Simulation summary

* Ru3IrO8 (C2/m), neutral O vacancy (site 3 of 3), 24-atom cell: DFT-PBE mean radial shift ⟨Δr⟩ of the defect's first neighbours (negative if inward) -0.065 Å, largest host-atom relaxation distance 0.124 Å
* rock salt CdS, neutral point defect Cd(S), 32 atoms per supercell: DFT-PBEsol mean radial shift ⟨Δr⟩ of the defect's first neighbours (negative if inward) 0.153 Å, largest host-atom relaxation distance 0.153 Å
* beta-MgCl₂ (No. 164), neutral point defect V(Cl), +1% biaxial strain in the (0001) plane, 72-atom supercell: rVV10 mean radial shift ⟨Δr⟩ of the defect's first neighbours (negative if inward) -0.040 Å, largest host-atom relaxation distance 0.062 Å
* monoclinic CoAl₅ (No. 10), neutral point defect V(Al) (next to 8 Al and 4 Co), 24-atom supercell under +2% (001) biaxial strain ({111} of the parent cubic lattice): DFT-PBE mean radial shift ⟨Δr⟩ of the defect's first neighbours (negative if inward) -0.046 Å, largest host-atom relaxation distance 0.522 Å
* Ga5AlSb6 (P3m1), neutral Sb vacancy (site 5 of 6), 36-atom cell: DFT-r2SCAN mean radial shift ⟨Δr⟩ of the defect's first neighbours (negative if inward) -0.506 Å, largest host-atom relaxation distance 0.794 Å
* Hf3ZrN4 (Pm-3m), neutral Hf vacancy, 32-atom cell: DFT-PBEsol mean radial shift ⟨Δr⟩ of the defect's first neighbours (negative if inward) 0.059 Å, largest host-atom relaxation distance 0.063 Å
* monoclinic ordered Hf₀.₅Zr₀.₅SeTe (No. 10), neutral point defect V(Se), 24 atoms per supercell: DFT-PBEsol mean radial shift ⟨Δr⟩ of the defect's first neighbours (negative if inward) 0.356 Å, largest host-atom relaxation distance 0.364 Å
* monoclinic GeSiN₂O (No. 8), neutral point defect V(N) (next to 2 Ge and 1 Si), 30 atoms per supercell: DFT-PBEsol mean radial shift ⟨Δr⟩ of the defect's first neighbours (negative if inward) -0.109 Å, largest host-atom relaxation distance 0.254 Å